DFT results

Cu5Sn in R32 was studied in LDA, where its atomic volume equals 12.5 Å^3/atom.
Within PET-OMat-S (machine-learned potential), a neutral Se-on-Pb antisite in HPbSeBr in C2/m (24-atom cell, from the pure elements) (remark: doubtful: it includes the strain energy of another functional's geometry) is found to have a defect formation enthalpy ΔHf of 1.67 eV.
the NiSnSb (010) surface in Pmn2_1 (thickness t = 10.9 Å) was studied in HSE06 (remark: doubtful), where its DOS within ~0.2 eV of EF equals 0.431 states/eV per atom.
Au substituting for Ti in orthorhombic barium titanate (substitution level 1/6) was studied in LDA (remark: doubtful: the moment doesn't fit the electron count, so bands are partly filled on this k-mesh), where its net spin magnetic moment per cell equals 0.777 μB and its highest spin moment of any atom equals 0.280 μB.
the RhCo (10-10) surface in P-3m1 (thickness t = 9.0 Å) was studied in HSE06, where its calculated energy gap equals 0.00 eV.
The (11-20) surface of Ag6Cu in R-3 (11.2 Å film) was studied in r2SCAN, where its vacuum work function equals 4.16 eV.
Within r2SCAN, the (10-11) surface of Au4In2Sb in R-3m (6.2 Å film) is found to have a vacuum work function of 4.40 eV.
Within optB88-vdW, the Hf3CoGe2 (100) surface in Pnma (thickness t = 5.3 Å) is found to have a calculated energy gap of 0.00 eV.
Measurements on La2SiO5 (P21/c) find an optical gap of 4.94 eV (undoped, indirect-allowed Tauc plot, diffuse reflectance). Within TASK, monoclinic lanthanum oxyorthosilicate is found to have a calculated largest spacing between adjacent energy levels near the Fermi level of 5.952 eV and a calculated highest occupied to lowest unoccupied eigenvalue gap of 5.952 eV.
Within PBEsol, the CaYCu2Ge2 (11-20) surface in P-3m1 (thickness t = 8.4 Å) is found to have a DOS within ~0.2 eV of EF of 0.483 states/eV per atom.
Within HSE06, the Y3Pd3Ag2 (10-11) surface in P6_3/mcm (thickness t = 8.8 Å) is found to have a DOS within ~0.2 eV of EF of 0.487 states/eV per atom.
Mg4YCu2 in R-3m was studied in PBEsol, where its DOS within ~0.4 eV of EF equals 0.390 states/eV per atom.